Calculated properties

LDA run on S1 Se1 W1 (P-6m2, No. 187), point defect V_{W}⁰ (next to 6 S), 24-atom cell (remark: doubtful) finished: net spin moment of the cell = 0.445 μB, largest spin moment on one atom = 0.047 μB
PBEsol run on Al2 As1 In2 P3 (Cm, No. 8), point defect V_{In}⁰ (site 2 of 2), under +0.5% of biaxial strain in the (001) plane (on the ordered crystal's own axes), 48-atom cell (remark: doubtful: the moment doesn't fit the electron count, so bands are partly filled on this k-mesh) finished: net spin moment of the cell = 1.497 μB, largest spin moment on one atom = 0.269 μB
PBE+D3(BJ) run on Al3 As7 Ga4 (Cm, No. 8), point defect Pb_{Ga} (site 3 of 4), 1 in 12 (remark: doubtful) finished: net spin moment of the cell = 0.340 μB, largest spin moment on one atom = 0.034 μB
PBE run on Cd1 Mg3 O6 Zn2 (P3m1, No. 156), point defect V_{Zn}⁰ (site 1 of 2), 36-atom cell (remark: doubtful: the moment doesn't fit the electron count, so bands are partly filled on this k-mesh) finished: net spin moment of the cell = 1.886 μB, largest spin moment on one atom = 0.354 μB
PBE run on monoclinic HfO2 (P21/c), neutral Hf vacancy, 24-atom cell finished: net spin moment of the cell = 4 μB, largest spin moment on one atom = 0.773 μB
RPBE run on ScAlO3 perovskite, point defect Hf_{Sc}, 25% Hf (remark: doubtful) finished: net spin moment of the cell = 1 μB
PBE run on cubic antiperovskite Ba3NBi, point defect C_{N}, 25% C finished: net spin moment of the cell = 0.926 μB
B3LYP run on ordered In0.5Al0.5P (P3m1, No. 156), point defect V_{In}⁰, 36-atom cell (remark: doubtful) finished: net spin moment of the cell = 1 μB